Computed values

formula  symmetry  case  method  remark  surface energy [J m⁻²]
AlAg2(110)  No. 15  8.2 Å film  PET-OMat-S (machine-learned potential)  -  0.96
InHf5(10-10)  No. 189  18.8 Å film  HSE12  doubtful: it includes the strain energy of another functional's geometry  2.27
ThCd2  P6/mmm  (10-11) surface, 8.0 Å film  HSE06  doubtful: it includes the strain energy of another functional's geometry  0.97
Rh2LaSi2(100)  No. 139  8.2 Å film  PET-MAD-S 1.6 (machine-learned potential)  -  1.66
Sc4YN5(100)  No. 12  18.6 Å film  rVV10  doubtful: it includes the strain energy of another functional's geometry  3.17
CuPdBa2P2(11-20)  No. 187  8.3 Å film  LDA  doubtful: it includes the strain energy of another functional's geometry  0.94
K2RbP(110)  No. 225  14.0 Å film  r2SCAN  -  0.33
VCsCl6(110)  No. 216  7.1 Å film  HSE06  -  0.03
AuCo2Zr2(100)  No. 127  10.4 Å film  PBEsol  -  2.16
Ag3ZnIn8  Pm-3m  (111) surface, 3.8 Å film  LDA  doubtful: it includes the strain energy of another functional's geometry  0.61
Cs2TeCl4Br2  I4/mmm  (100) surface, 15.1 Å film  PBEsol+D3(BJ)  doubtful: it includes the strain energy of another functional's geometry  0.22
Al4Pd5Mg(101)  No. 123  8.9 Å film  MS-PBEl  doubtful: it includes the strain energy of another functional's geometry  1.86
BaPdAg2  R-3m  (11-20) surface, 4.6 Å film  LDA  doubtful: it includes the strain energy of another functional's geometry  1.07
CdSiP2(110)  No. 122  14.0 Å film  HSE06  -  0.78
BiSnIn(11-20)  No. 156  3.4 Å film  r2SCAN  -  0.33
Ga2ZnIr3(110)  No. 123  6.4 Å film  HSE06  doubtful: it includes the strain energy of another functional's geometry  1.98